r2SCAN meta-GGA predicts that Y<sub>2</sub>ScPd (space group P4/mmm, #123) has an optical reflectivity R at 450 nm of 43 %, an optical reflectivity R at 550 nm of 50 %, an optical reflectivity R at 633 nm of 56 % and an optical reflectivity R at 650 nm of 58 %.
r2SCAN meta-GGA gives NaZn<sub>5</sub> (space group P6/mmm, #191) an optical reflectivity R at 450 nm of 66 %, an optical reflectivity R at 550 nm of 67 %, an optical reflectivity R at 633 nm of 74 % and an optical reflectivity R at 650 nm of 78 %.
r2SCAN meta-GGA gives VMo<sub>2</sub> (space group Cmcm, #63) an optical reflectivity R at 450 nm of 58 %, an optical reflectivity R at 550 nm of 60 %, an optical reflectivity R at 633 nm of 60 % and an optical reflectivity R at 650 nm of 61 %.
r2SCAN+rVV10 predicts that AgAuSb<sub>4</sub> (space group P2<sub>1</sub>/c, #14) has an optical reflectivity R at 450 nm of 66 %, an optical reflectivity R at 550 nm of 64 %, an optical reflectivity R at 633 nm of 66 % and an optical reflectivity R at 650 nm of 67 %.
r2SCAN meta-GGA predicts that ZrNi6In (space group P4/mmm) has an optical reflectivity R at 450 nm of 51 %, an optical reflectivity R at 550 nm of 61 %, an optical reflectivity R at 633 nm of 70 % and an optical reflectivity R at 650 nm of 70 %.
r2SCAN meta-GGA gives ZrPd<sub>9</sub>Sn<sub>2</sub> (space group P4/mmm, #123) an optical reflectivity R at 450 nm of 58 %, an optical reflectivity R at 550 nm of 65 %, an optical reflectivity R at 633 nm of 60 % and an optical reflectivity R at 650 nm of 60 %.
r2SCAN meta-GGA gives LaIrGeP (space group P4/nmm, #129) an optical reflectivity R at 450 nm of 44 %, an optical reflectivity R at 550 nm of 43 %, an optical reflectivity R at 633 nm of 39 % and an optical reflectivity R at 650 nm of 39 %.
r2SCAN meta-GGA gives Nb<sub>2</sub>Ni<sub>2</sub>Ru (space group P4/mbm, #127) an optical reflectivity R at 450 nm of 61 %, an optical reflectivity R at 550 nm of 58 %, an optical reflectivity R at 633 nm of 56 % and an optical reflectivity R at 650 nm of 56 %.
r2SCAN meta-GGA predicts that ZrRhZn (space group P-62m) has an optical reflectivity R at 450 nm of 56 %, an optical reflectivity R at 550 nm of 49 %, an optical reflectivity R at 633 nm of 47 % and an optical reflectivity R at 650 nm of 47 %.
r2SCAN meta-GGA predicts that Nb2NiAu (space group P4/mmm) has an optical reflectivity R at 450 nm of 53 %, an optical reflectivity R at 550 nm of 56 %, an optical reflectivity R at 633 nm of 63 % and an optical reflectivity R at 650 nm of 65 %.
r2SCAN meta-GGA predicts that Ba2Ni5Si4 (space group C2/m) has an optical reflectivity R at 450 nm of 37 %, an optical reflectivity R at 550 nm of 44 %, an optical reflectivity R at 633 nm of 51 % and an optical reflectivity R at 650 nm of 52 %.
r2SCAN meta-GGA gives IrCuGa<sub>3</sub> (space group C2/m, #12) an optical reflectivity R at 450 nm of 47 %, an optical reflectivity R at 550 nm of 47 %, an optical reflectivity R at 633 nm of 50 % and an optical reflectivity R at 650 nm of 49 %.
r2SCAN meta-GGA predicts that Sr<sub>2</sub>IrPt<sub>3</sub>Ge<sub>4</sub> (space group P-4m2, #115) has an optical reflectivity R at 450 nm of 45 %, an optical reflectivity R at 550 nm of 60 %, an optical reflectivity R at 633 nm of 61 % and an optical reflectivity R at 650 nm of 61 %.
r2SCAN meta-GGA gives Ca5Mg (space group Cmmm) an optical reflectivity R at 450 nm of 67 %, an optical reflectivity R at 550 nm of 76 %, an optical reflectivity R at 633 nm of 78 % and an optical reflectivity R at 650 nm of 78 %.
r2SCAN meta-GGA predicts that Hf<sub>2</sub>TiRh (space group P4/mmm, #123) has an optical reflectivity R at 450 nm of 41 %, an optical reflectivity R at 550 nm of 52 %, an optical reflectivity R at 633 nm of 61 % and an optical reflectivity R at 650 nm of 62 %.
r2SCAN meta-GGA predicts that MgZn<sub>2</sub>Al<sub>6</sub> (space group C2/m, #12) has an optical reflectivity R at 450 nm of 88 %, an optical reflectivity R at 550 nm of 87 %, an optical reflectivity R at 633 nm of 84 % and an optical reflectivity R at 650 nm of 83 %.
r2SCAN meta-GGA predicts that AgAuO<sub>2</sub> (space group I4<sub>1</sub>22, #98) has an optical reflectivity R at 450 nm of 21 %, an optical reflectivity R at 550 nm of 17 %, an optical reflectivity R at 633 nm of 29 % and an optical reflectivity R at 650 nm of 31 %.
r2SCAN meta-GGA gives Sc<sub>2</sub>Ni<sub>2</sub>Ga (space group Immm, #71) an optical reflectivity R at 450 nm of 49 %, an optical reflectivity R at 550 nm of 49 %, an optical reflectivity R at 633 nm of 51 % and an optical reflectivity R at 650 nm of 53 %.
r2SCAN meta-GGA predicts that ScHf<sub>5</sub>Zr<sub>2</sub> (space group Fmm2, #42) has an optical reflectivity R at 450 nm of 56 %, an optical reflectivity R at 550 nm of 60 %, an optical reflectivity R at 633 nm of 54 % and an optical reflectivity R at 650 nm of 53 %.
r2SCAN meta-GGA gives YPt<sub>2</sub>CuGa (space group I-4m2, #119) an optical reflectivity R at 450 nm of 49 %, an optical reflectivity R at 550 nm of 49 %, an optical reflectivity R at 633 nm of 59 % and an optical reflectivity R at 650 nm of 61 %.
r2SCAN meta-GGA predicts that LaMg<sub>2</sub>AuSn (space group I4mm, #107) has an optical reflectivity R at 450 nm of 55 %, an optical reflectivity R at 550 nm of 52 %, an optical reflectivity R at 633 nm of 61 % and an optical reflectivity R at 650 nm of 62 %.
r2SCAN+rVV10 gives Sr<sub>3</sub>SnN (space group Pm-3m, #221) an optical reflectivity R at 450 nm of 26 %, an optical reflectivity R at 550 nm of 20 %, an optical reflectivity R at 633 nm of 13 % and an optical reflectivity R at 650 nm of 12 %.
r2SCAN meta-GGA gives ZrTaRh<sub>2</sub> (space group Amm2, #38) an optical reflectivity R at 450 nm of 49 %, an optical reflectivity R at 550 nm of 53 %, an optical reflectivity R at 633 nm of 53 % and an optical reflectivity R at 650 nm of 52 %.
r2SCAN meta-GGA gives AuSb (space group P6<sub>3</sub>/mmc, #194) an optical reflectivity R at 450 nm of 62 %, an optical reflectivity R at 550 nm of 67 %, an optical reflectivity R at 633 nm of 69 % and an optical reflectivity R at 650 nm of 69 %.